| Formula | Symmetry | Case | Method | Result |
|---|---|---|---|---|
| orthorhombic perovskite scandium aluminate | - | - | an optimally tuned hybrid | computed band gap 7.63 eV |
| Nb₄Fe₂N | Fd3̄m | (311) surface | r2SCAN meta-GGA | surface energy 2.73 J/m2 |
| beta-WB | Cmcm | dilute Cr solute | r2SCAN meta-GGA | heat of solution of Cr on W's site -0.52 eV; heat of solution of Cr on W's site at saturation 0.08 eV; change of volume by one atom of Cr on W's site -2.5 Å³; binding energy of Cr on W's site with a vacancy -0.27 eV |
| Ca₂Rh₃Zn | R3̄m | (0001) surface | RPBE | adsorption energy of whole N2 in RPBE -0.56 eV |